Calculated properties

According to r²SCAN+rVV10, tricarbonyl(2,3-dimethylbutadiene)ruthenium adsorbed on a full inhibitor layer of pyridine (bound by pyridine → pyridine*; 2.5 per nm²) on bare ruthenium(0001) (cell footprint 1.57 nm²) (remark: it binds more strongly between the inhibitors) has a shortest distance from the molecule's H to an inhibitor's N of 2.31 Å, a height of the precursor's Ru above the undisturbed layer's top heavy atom of 3.4 Å and a net Bader charge of the adsorbed molecule of -0.01 e. At the r²SCAN+rVV10 level, bis(ethylcyclopentadienyl)ruthenium adsorbed on a full inhibitor layer of bis(dimethylamino)dimethylsilane (bound by SiMe2(NMe2)2 + H* → SiC4H12N* + C2H7N; 3.1 per nm²) on amorphous Ta$_2$O$_5$ with 4.7 OH/nm² (cell footprint 1.27 nm²) (remark: one patch of a glass that a learned potential made; the slab has a lower form) shows a shortest distance from the molecule's H to an inhibitor's N of 2.44 Å, a height of the precursor's Ru above the undisturbed layer's top heavy atom of 1.5 Å and a net Bader charge of the adsorbed molecule of 0.00 e. At the r²SCAN+rVV10 level, bis(ethylcyclopentadienyl)ruthenium adsorbed on a full inhibitor layer of 1,2,4-triazole (bound by triazole + NH2* → C2H2N3* + NH3; 3.4 per nm²) on amorphous Si$_3$N$_4$ with 4.3 NH$_2$ and 4.3 NH per 100 Å² of surface (cell footprint 1.16 nm²) (remark: one patch of a glass that a learned potential made; the slab has a lower form) shows a shortest distance from the molecule's H to an inhibitor's N of 2.34 Å, a height of the precursor's Ru above the undisturbed layer's top heavy atom of 2.1 Å and a net Bader charge of the adsorbed molecule of 0.00 e.